Calculated properties

When tetragonal Si₃Ge₂Sn (I4̄m2) (under uniaxial strain of +2.4% in the [001] direction, other dimensions fixed) is calculated with r2SCAN, the energy relative to the unstrained cell is 5.162 meV/atom and the uniaxial stress, positive in tension is 3.091 GPa.
We ran PBEsol on InGa4P2As3 (R3m) (+2.4% biaxial strain in the (0001) plane) and found that its energy relative to the unstrained cell is 12.20 meV/atom and its mean in-plane stress, positive in tension is 3.445 GPa.
When rhombohedral Mg₃Zn₄O₇ (R3m) (+2% isotropic strain within the (0001) plane) is calculated with rigid-ion Morse (force field), the energy relative to the unstrained cell is 6.801 meV/atom and the mean in-plane stress, positive in tension is 4.524 GPa.
We ran rev-vdW-DF2 on tetragonal B₂AsN (P4̄m2) (+0.5% isotropic strain within the (001) plane) and found that its energy relative to the unstrained cell is 0.676 meV/atom and its mean in-plane stress, positive in tension is 2.146 GPa.
We ran MS1 on rhombohedral Ba₂BiNbO₆ (R3̄) (-1% isotropic strain within the (0001) plane) and found that its energy relative to the unstrained cell is 2.429 meV/atom and its mean in-plane stress, positive in tension is -2.220 GPa.
We ran PBEsol on orthorhombic tridymite (silica) (C222₁) (-1% isotropic strain within the (001) plane) and found that its energy relative to the unstrained cell is 0.555 meV/atom and its mean in-plane stress, positive in tension is -0.587 GPa.
When ilmenite-type ZnTiO3 (R-3) (-1.2% biaxial strain in the (0001) plane) is calculated with LDA+U, the energy relative to the unstrained cell is 3.959 meV/atom and the mean in-plane stress, positive in tension is -5.257 GPa.
We ran r2SCAN on trigonal CsKZrF₆ (P312) (under biaxial strain of -4.5% in the (101̄0) plane, other dimensions fixed) and found that its energy relative to the unstrained cell is 11.44 meV/atom and its mean in-plane stress, positive in tension is -1.914 GPa.
We ran PET-MAD-S 1.6+D3(BJ) (machine-learned potential) on trigonal ordered Mg₀.₅Cd₀.₅S₀.₂₅Se₀.₇₅ (P3m1) (-1% isotropic strain within the (112̄0) plane) and found that its energy relative to the unstrained cell is 1.049 meV/atom and its mean in-plane stress, positive in tension is -0.662 GPa.
When orthorhombic BaCaMgTe₃ (Cmcm) (-3% isotropic strain within the (100) plane) is calculated with vdW-DF3-opt2, the energy relative to the unstrained cell is 9.849 meV/atom and the mean in-plane stress, positive in tension is -1.588 GPa.
We ran r2SCAN+rVV10 on orthorhombic PbCd₃Se₃Te (Pmm2) (under biaxial strain of +3% in the (010) plane, other dimensions fixed) and found that its energy relative to the unstrained cell is 16.48 meV/atom and its mean in-plane stress, positive in tension is 2.559 GPa.
When monoclinic ordered Al₀.₂₅In₀.₇₅P₀.₇₅Sb₀.₂₅ (Pm) (+2.4% uniaxial deformation along [100]) is calculated with r2SCAN+SOC, the energy relative to the unstrained cell is 2.923 meV/atom and the uniaxial stress, positive in tension is 1.520 GPa.
When monoclinic ordered Sc₃Al₀.₅Ga₀.₅Si₂ (C2/m) (under biaxial strain of +1.6% in the (001) plane, other dimensions fixed) is calculated with PET-OMAD-S (machine-learned potential), the energy relative to the unstrained cell is 6.651 meV/atom and the mean in-plane stress, positive in tension is 3.519 GPa.
When BaCu2O2 (I41/amd) (+2.25% shear strain between [001] and [100]) is calculated with r2SCAN+D3(BJ), the energy relative to the unstrained cell is 0.468 meV/atom and the shear stress is 0.412 GPa.
We ran rVV10 on trigonal arsenic triselenide (P3̄m1) (under biaxial strain of +2.4% in the (0001) plane, other dimensions fixed) and found that its energy relative to the unstrained cell is 10.37 meV/atom and its mean in-plane stress, positive in tension is 2.667 GPa.
We ran CHGNet 0.3.0 (machine-learned potential) on fluorite-type AuIn₂ (+1.5% uniaxial deformation along [110]) and found that its energy relative to the unstrained cell is 0.145 meV/atom and its uniaxial stress, positive in tension is 0.121 GPa.
When rutile germanium dioxide (P4₂/mnm) (+0.8% uniaxial deformation along [001]) is calculated with PBEsol, the energy relative to the unstrained cell is 0.753 meV/atom and the uniaxial stress, positive in tension is 3.202 GPa.
We ran LDA on Al2TeSe4 (I4/m) (-1% biaxial strain in the (001) plane) and found that its energy relative to the unstrained cell is 1.076 meV/atom and its mean in-plane stress, positive in tension is -0.621 GPa.
When rhombohedral Sc₂PbSnO₆ (R3) (+2% isotropic strain within the (0001) plane) is calculated with SG4, the energy relative to the unstrained cell is 8.800 meV/atom and the mean in-plane stress, positive in tension is 5.666 GPa.
We ran PBEsol on titanium dioxide(B) (+0.5% uniaxial deformation along [001]) and found that its energy relative to the unstrained cell is 0.188 meV/atom and its uniaxial stress, positive in tension is 1.017 GPa.
We ran PBEsol on trigonal ordered In₀.₂₅Al₀.₇₅P (P3m1) (sheared by +2.25% between the [0001] and [11̄00] axes) and found that its energy relative to the unstrained cell is 1.113 meV/atom and its shear stress is 0.734 GPa.
We ran optB86b-vdW on half-Heusler YPdSb (-3.6% isotropic strain within the (001) plane) and found that its energy relative to the unstrained cell is 32.40 meV/atom and its mean in-plane stress, positive in tension is -6.342 GPa.
We ran r2SCAN+rVV10+SOC on orthorhombic PbSnSeS (Pmm2) (under biaxial strain of +3% in the (100) plane, other dimensions fixed) and found that its energy relative to the unstrained cell is 14.53 meV/atom and its mean in-plane stress, positive in tension is 2.579 GPa.
We ran r2SCAN on zinc aluminate spinel (-1.5% isotropic strain within the (001) plane) and found that its energy relative to the unstrained cell is 4.196 meV/atom and its mean in-plane stress, positive in tension is -4.620 GPa.